{"compound": "barium titanium nitride (BaTiN2)", "space_group": "P4/nmm, No. 129", "method": "RS-DDH", "theoretical E_g (direct) [eV]": 1.971}
{"compound": "Al4InP4Sb", "space_group": "R3m, No. 160", "system": "+3% uniaxial strain along [11-20]", "method": "PET-OMat-S (machine-learned potential)", "volume per atom [Å³ per atom]": 23.9}